First-principles data

Q: What does r2SCAN give for Mo2N3W in P63/mmc?
A: The mass density is 11.51 g/cm³, the mean nearest-neighbour distance is 2.171 Å, the a is 2.849 Å and the c is 17.16 Å.

Q: What does PBEsol give for Al2MgO6Zr in P4/mmm?
A: The cell volume per atom is 9.5 Å3/atom.

Q: What does LDA give for ordered Ga0.75Al0.25As in Amm2?
A: The harmonic mean of the directional hole effective masses is 0.105 m_e.

Task: estimate the PBE result for an atomically thin sheet of S4SnTi.
Answer: ionization potential (IP) 6.42 eV